Computed values

crystal  symmetry  case  functional  remark  result
HfSiO4  Cmmm  biaxially strained by +2.4% in the (010) plane  mBJ  -  orientationally averaged effective hole mass (harmonic average) 1.944 m0
NiAu6In2  C2/m  -  BLYP  doubtful: it includes the strain energy of another functional's geometry  formation energy 0.1 eV atom⁻¹
calcium nickel arsenide CaNi2As2  P4/nmm  biaxially strained by -3% in the (001) plane  r2SCAN  -  perpendicular strain ε⊥ along the (001) normal 3.104 %
intermetallic Ti2RuNi2Pt5  P4/mmm  -  vdW-DF2  -  density of states within about 0.2 eV of the Fermi energy 1.294 states/eV per atom; DOS spin polarization near EF -11.93 %; maximum local spin moment 0.251 μ_B